DFT results

| Formula | Symmetry | Method | Compression modulus [GPa] |
|---|---|---|---|
| monoclinic Al3Mn4 | C2/m | DFT (r2SCAN) | 75 |